UO₃H (Pna2₁)
functional: r2SCAN+rVV10
volume: 13 Å³ per atom